Compound & Space group & Case & Method & Remark & Local p-channel spin population (PAW-sphere projection) [electrons] \\
\hline
α-quartz SiO2 & P3221 & F(i)-Mg(Si), charge -2, spin 1/2, about C1 symmetry, nucleus: O with 1 Si at 1.67 Å and 1 Mg at 2.19 Å, part of the defect and with the most spin & HSE & - & 0.697 \\
beta-Si3N4 & P63/m & vacancy of N, charge 0, spin 1/2, on the N site with 3 Si at a mean 1.73 Å, about Cs symmetry, nucleus: N with 3 Si at 1.73 Å, 4.37 Å from the atom with the most spin, mean of 2 alike & HSE & - & 0.003 \\
theta-Al2O3 & C2/m & V(O) center, charge +1, spin 1/2, on the O site with 3 Al at a mean 1.83 Å, about Cs symmetry, nucleus: O with 3 Al at 1.76 to 1.84 Å, 3.42 Å from the atom with the most spin, mean of 2 alike & HSE & this charge is never the stable one & 0.012 \\
BN & F-43m & interstitial N, charge 0, spin 1/2, about D2 symmetry, nucleus: N with 1 N at 1.27 Å and 2 B at 1.44 Å, part of the defect and with the most spin, mean of 2 alike & HSE & - & 0.282 \\
hexagonal La2O3 & P-3m1 & C on La's site, charge +3, spin 1, about C1 symmetry, nucleus: O with 4 La at 2.34 to 2.43 Å, 6.4 Å from the atom with the most spin & HSE & a lower, rearranged state exists; not fully relaxed & 0.029 \\
InGaZnO4 & P2/m & Pt on Ga's site, Ga and Zn ordered in rows, charge +2, spin 1/2, about C1 symmetry, nucleus: O with 1 Pt at 1.91 Å, 1 Ga at 1.93 Å and 1 Zn at 2.11 Å, 1.91 Å from the atom with the most spin & HSE & - & 0.103 \\
Si2N2O & Cmc21 & Al(Si) center, charge 0, spin 1/2, about C1 symmetry, nucleus: O with 2 Si at 1.61 to 1.64 Å, 2.64 Å from the atom with the most spin & HSE & - & 0.022 \\
ordered Hf0.5Zr0.5O2 & Pc & La(Zr) center, polar orthorhombic phase, Hf and Zr in alternate (001) planes, charge +2, spin 3/2, about C1 symmetry, nucleus: O with 1 Hf at 2.09 Å, 1 O at 2.09 Å, 1 Zr at 2.14 Å and 1 La at 2.32 Å, 5.2 Å from the atom with the most spin & HSE & a lower, rearranged state exists; the ground state is unsure; the defect's images may have set the spin's place & 0.462 \\
monoclinic HfO2 & P21/c & vacancy of Hf next to a vacancy of O, charge -1, spin 1/2, on the O site with 3 Hf at a mean 2.08 Å, about C1 symmetry, nucleus: O with 2 Hf at 1.93 to 1.98 Å, 2.79 Å from the atom with the most spin & HSE & this charge is never the stable one & 0.027 \\
wurtzite AlN & P63mc & interstitial O, charge -1, spin 1/2, about Cs symmetry, nucleus: N with 4 Al at 1.77 to 2.05 Å and 1 O at 2.03 Å, with the most spin & HSE & this charge is never the stable one & 0.433 \\
wurtzite ZnO & - & V(Zn)-F(O), charge 0, spin 1/2, about C1 symmetry, nucleus: O with 3 Zn at 1.89 Å, 3.53 Å from the atom with the most spin & HSE & - & 0.016 \\
anatase TiO2 & - & V(O)-Al(Ti), charge +2, spin 1/2, about C1 symmetry, nucleus: O with 3 Ti at 1.93 to 2.00 Å, 2.71 Å from the atom with the most spin & HSE & the defect's images may have set the spin's place & 0.032 \\
rutile SnO2 & P42/mnm & H(i)-N(O), charge +1, spin 1/2, about Cs symmetry, nucleus: O with 1 H at 0.98 Å and 3 Sn at 2.16 to 2.24 Å, 2.72 Å from the atom with the most spin & HSE & a lower, rearranged state exists & -0.003 \\
cubic Y2O3 & Ia-3 & N(O) center, charge 0, spin 1/2, about C1 symmetry, nucleus: O with 4 Y at 2.26 to 2.33 Å, 3.04 Å from the atom with the most spin & HSE & - & 0.023 \\
α-GaN & - & N(i) center, charge +2, spin 1/2, about C1 symmetry, nucleus: N with 1 N at 1.18 Å and 2 Ga at 2.05 Å, part of the defect, 1.18 Å from the atom with the most spin & HSE & - & 0.160 \\
ZB GaAs & - & V(As)-N(As), charge 0, spin 1/2, about C1 symmetry, nucleus: N with 4 Ga at 2.04 to 2.07 Å, part of the defect, 2.07 Å from the atom with the most spin & HSE & this charge is never the stable one & 0.045 \\